HoRu2SiC (space group Cmcm), (100) surface plane, HoRu2SiC-terminated, with HoRu2SiC beneath | r2SCAN meta-GGA | E_vac − E_F: 4.11 eV
Zr4Co3Rh (space group Pm), (001) surface plane, Rh-terminated, with Zr beneath | r2SCAN meta-GGA | E_vac − E_F: 3.91 eV
Cu7Ag (space group Fm-3m), (110) surface plane, Cu3Ag-terminated, with 4 Cu beneath | r2SCAN meta-GGA | E_vac − E_F: 4.37 eV
In2Cr3O8 (space group C2/m), (100) surface plane, In-terminated, with 2 O beneath | r2SCAN meta-GGA | E_vac − E_F: 4.57 eV
MgRh6As4 (space group P-6m2), (10-11) surface plane, terminated by a half layer of Rh, with As beneath | r2SCAN meta-GGA | E_vac − E_F: 4.77 eV
vanadium sesquisulfide (V2S3) (space group P-1), (001) surface plane, terminated by a half layer of S, with V, 2 S, 2 V, 2 S, V, 2 S and V beneath | r2SCAN meta-GGA | E_vac − E_F: 5.34 eV
CaZn5 (space group P6/mmm), (10-11) surface plane, terminated by a half layer of Zn, with Zn and Zn beneath | r2SCAN meta-GGA | E_vac − E_F: 4.22 eV
BiNi2SnO6 (space group R3), (01-12) surface, ending in O over O and 2 Ni | r2SCAN meta-GGA | E_vac − E_F: 5.92 eV
UV2Al20 (space group Fd-3m), (111) surface plane, U-terminated, with 3 Al beneath | r2SCAN meta-GGA | E_vac − E_F: 3.85 eV
cubic silicon diarsenide, (201) surface plane, As-terminated, with As beneath | r2SCAN meta-GGA | E_vac − E_F: 4.41 eV
zirconium tin carbide MAX phase, (10-11) surface plane, Zr-terminated, with C beneath | r2SCAN meta-GGA | E_vac − E_F: 3.27 eV
Ca5Ga2N4 (space group Cmce), (100) surface plane, Ca5Ga2N4-terminated, with Ca5Ga2N4 beneath | r2SCAN meta-GGA | E_vac − E_F: 2.55 eV
CaRhO3 (space group Cmcm), (011) surface, ending in 2 O over O | r2SCAN meta-GGA | E_vac − E_F: 5.35 eV
CuMnTe4 (space group P2/m), (001) surface plane, terminated by a half layer of Te, with Cu beneath | r2SCAN+rVV10 | E_vac − E_F: 5.03 eV
PtSbSe (space group P2_13), (100) surface plane, SbSe-terminated, with 2 Pt beneath | r2SCAN meta-GGA | E_vac − E_F: 4.88 eV
γ′-Ni3Al (space group Pm-3m), (100) surface, ending in 2 Ni over NiAl | r2SCAN meta-GGA | E_vac − E_F: 4.71 eV
Pd3CuAl4 (space group R3), (11-20) surface, ending in CuAl over Pd | r2SCAN meta-GGA | E_vac − E_F: 4.45 eV
Mn3Ni (space group P6_3/mmc), (10-11) surface plane, MnNi-terminated, with MnNi beneath | r2SCAN meta-GGA | E_vac − E_F: 3.99 eV
IrGa3 (space group P42/mnm), (111) surface, ending in half a plane of Ga over Ga | r2SCAN meta-GGA | E_vac − E_F: 4.47 eV
barium pernitride (BaN2) (space group C2/c), (10-1) surface plane, BaN2-terminated, with BaN2 beneath | r2SCAN meta-GGA | E_vac − E_F: 1.56 eV
YNiGe (space group Pnma), (101) surface, ending in Y2NiGe over NiGe | r2SCAN meta-GGA | E_vac − E_F: 2.97 eV
ErZrSb (space group I4/mmm), (101) surface plane, terminated by a half layer of Er, with Zr beneath | r2SCAN meta-GGA | E_vac − E_F: 3.28 eV
rock-salt yttrium arsenide (space group Fm-3m), (110) surface plane, terminated by a half layer of YAs, with YAs beneath | r2SCAN meta-GGA | E_vac − E_F: 4.02 eV
Mn8N (space group I4/mmm), (001) surface plane, Mn4N-terminated, with Mn beneath | r2SCAN meta-GGA | E_vac − E_F: 3.64 eV